Calculated properties

According to hybrid DFT (HSE06), O vacancy with added F near the amorphous HfO2/amorphous In3GaZn2O8 interface (a-HfO2 side of interface 1, d = 5.1 Å) (remark: one site in one model; shallow levels aren't counted) has a stable charge across the gap of amorphous In3GaZn2O8 of 1 e.

At the hybrid DFT (HSE06) level, oxygen vacancy near the a-Al2O3/a-In3GaZn2O8 interface (interface 1, depth 2.0 Å into a-Al2O3, CN(Al) = 2, CN(In) = 1) (remark: one site in one model; shallow levels aren't counted; a nearby site is lower; a lower state of another sort isn't counted; a lower structure may be missing) shows a stable charge across the gap of amorphous In3GaZn2O8 of 2 e.